First-principles data

baddeleyite-type HfO2, Ca at the Hf position next to interstitial Cu | HSE06 hybrid DFT | binding energy (positive if they attract) (Ca_Hf(-1) + Cu_i(+2) → Ca_Hf–Cu_i(+1)): 1.59 eV | binding energy (positive if they attract) (Ca_Hf(-2) + Cu_i(+2) → Ca_Hf–Cu_i(0)): 1.40 eV | binding energy (positive if they attract) (Ca_Hf(-2) + Cu_i(+1) → Ca_Hf–Cu_i(-1)): 0.78 eV | binding energy (positive if they attract) (Ca_Hf(-2) + Cu_i(-1) → Ca_Hf–Cu_i(-3)): 0.11 eV
α-quartz SiO2 (P3221), Mg on Si's site next to P on Si's site | HSE06 hybrid DFT (remark: the host may rearrange around Mg_Si–P_Si(+1); the host may rearrange around Mg_Si(0)) | binding energy (positive if they attract) (Mg_Si(0) + P_Si(+1) → Mg_Si–P_Si(+1)): 1.06 eV
beta-Ga2O3, In at the Ga position next to an O vacancy defect | PBE0 | binding energy (positive if they attract) (In_Ga(0) + v_O(+2) → In_Ga–v_O(+2)): -0.04 eV | binding energy (positive if they attract) (In_Ga(0) + v_O(0) → In_Ga–v_O(0)): 0.28 eV
zinc-blende ZnSe (F-43m), Li on Zn's site next to interstitial H | HSE06 hybrid DFT | binding energy (positive if they attract) (Li_Zn(-1) + H_i(+1) → Li_Zn–H_i(0)): 0.77 eV | binding energy (positive if they attract) (Li_Zn(-1) + H_i(-1) → Li_Zn–H_i(-2)): -0.35 eV